## MgZnSe$_2$ in No. 115, Li$_{\mathrm{i}}$, an ordered alloy
DD-RSH-CAM results
nearest-neighbour Li–Se distance, charge state +1: 2.45 angstrom

## cristobalite-like GeSe$_2$ in No. 122, Li$_{\mathrm{Ge}}$
DD-RSH-CAM results
remark: this charge state isn't settled
nearest-neighbour Li–Se distance, charge state -1: 2.40 angstrom
off-center displacement of Li (charge state -1): 1.81 angstrom
nearest-neighbour Li–Se distance, charge state -3: 2.47 angstrom
off-center displacement of Li (charge state -3): 0.03 angstrom